Within r2SCAN+rVV10, Ga3SiCN3 in Pm is found to have a shear modulus of 132 GPa and a modulus of elasticity in tension of 328 GPa.
BiAlTeCl4 in I-4 was studied in Boltzmann equation in r2SCAN, where its mean phonon Γ/ω at room temperature (r2SCAN BTE) equals 12.32 %.
Within r²SCAN, ZrNi4Zn in F-43m is found to have a K0 of 188 GPa.
Within r²SCAN, the (13-1) surface of V5C2 in C2/m is found to have a work function Φ of 3.78 eV.
Within r2SCAN with the coupling to phonons, YCuSi2 in C2/m (spin-orbit: if heavy) is found to have a linear specific heat coefficient γel (r2SCAN, incl. any SOC correction) of 1.54 mJ/(mol K²).
Bi2FeGaO6 in R3 was studied in r2SCAN+U, where its ΔHf equals -1.63 eV/atom.
Within r2SCAN+rVV10, Sb3OS3 in P63/m is found to have a ΔHf of -0.41 eV/atom.
Within r2SCAN+rVV10, Bi5Ir2O12 in C2/m is found to have a mean atomic volume of 14.3 Å³ per atom.